According to r2SCAN+rVV10, Fm-3m SrSe(100) on Fm-3m BaS(100), fit 2 has a work of separation of 0.338 J m⁻², a minimum distance across the interface d_min of 3.21 angstrom and an interface dipole Δ of 0.309 eV.
At the r2SCAN+rVV10 level, an orthorhombic BaSiO₃ (001)/rhombohedral ZnSnF₆ (112̄0) junction shows a work of separation of 1.05 J m⁻², a minimum distance across the interface d_min of 1.89 angstrom and an interface dipole Δ of -2.90 eV.
According to r2SCAN+rVV10, a tetragonal Ti₂N (110)/hexagonal AlN (112̄0) junction (remark: this method failed a lab check: work of separation) has a work of separation of 2.70 J m⁻².
At the r2SCAN+rVV10 level, a trigonal MgI₂ (0001)/trigonal Te (101̄0) junction shows a work of separation of 0.201 J m⁻², a minimum distance across the interface d_min of 3.78 angstrom and an interface dipole Δ of -0.135 eV.